First-principles data

Formula	Space group	Theory	Volume [Å³/atom]
Na$_3$AuI$_2$	I4/mmm	HISS+SOC	32.1
Ir3In	Pm-3m	r²SCAN	15.4